hybrid DFT (HSE06) predicts that a NiNbO4(001) slab in P2/c, monoclinic (slab thickness = 5.0 Å) (remark: doubtful: this k-mesh is coarse for a metal) has an E_vac − E_CBM of 6.09 eV.

DFT (PBEsol) predicts that an AuAg3(0001) slab in P63/mmc, hexagonal (slab thickness = 4.7 Å) has a surface formation energy of 0.97 J/m^2.